{"compound": "LiB₂N₂", "space_group": "Immm", "method": "r2SCAN meta-GGA", "density [g/cm³]": 1.94, "energy above competing phases [meV/atom]": 76, "cohesive energy [eV/atom]": 5.77}
{"compound": "NbFe₂HgO₆", "space_group": "P-1", "method": "r2SCAN+U", "density [g/cm³]": 4.96, "energy above competing phases [meV/atom]": 63}
{"compound": "WMnLiCl₆", "space_group": "P312", "method": "r2SCAN meta-GGA", "formation energy [eV/atom]": -1.41}
{"compound": "HgBiO₂I", "space_group": "P2₁/m", "method": "r2SCAN+D4", "net magnetic moment [μB/atom]": 0.00}
{"compound": "Ni₂Ca₅O₈", "space_group": "Immm", "method": "r2SCAN+U", "volume [Å³/atom]": 12.9}
{"compound": "α-Bi₂O₃", "space_group": "P2₁/c", "method": "DFT (PBE)", "net magnetic moment [μB/atom]": 0.00}
{"compound": "O1-CoO₂", "space_group": "P-3m1", "system": "double counting: following, kelvin: 600", "method": "PBEsol+DMFT at 600 K", "magnetic ions' share of the states at the poorer edge of that gap [%]": 0.0}
{"compound": "Mn₂Se₃", "space_group": "Immm", "method": "r2SCAN meta-GGA", "volume [Å³/atom]": 21.5}